Computed values

Crystal  Symmetry  System  Theory  Remark  Result
hexagonal Ni$_{3}$Pt  P6$_{3}$/mmc  -  HSE12s  doubtful: the cell isn't fully relaxed  average DOS within approximately ±0.4 eV of the Fermi level 0.250 states/eV per atom; spin polarisation of the electronic states near the Fermi level -18.60 %; maximum site-projected spin moment 1.048 μ_B
NiCN2  Cmcm  neutral C-on-N antisite, 32-atom cell  DFT (PBEsol)  -  mean outward NN displacement Δr around the defect 0.020 Å; largest host-atom relaxation distance 0.055 Å
rhombohedral ZnSb$_{2}$Te  R3m  Br atom occupying a Te lattice site (Br$_{\mathrm{Te}}$), 1 in every 7 substituted  r²SCAN+D3(BJ)  -  cell parameter a 4.208 Å; length of lattice vector c 24.45 Å; mean dopant-site bond length (CN = 3) 2.615 Å; relative variation of the volume per atom 0.644 %
tetragonal Rb$_{2}$HgGeSe$_{4}$  I-4  Sr atom occupying a Rb lattice site (Sr$_{\mathrm{Rb}}$) (8-fold site), 1 in every 8 substituted  HSE06 hybrid DFT  -  computed maximum bandgap in the neighbourhood of the Fermi energy 1.830 eV; computed E$_{gap}$ (HOMO-LUMO) 0.000 eV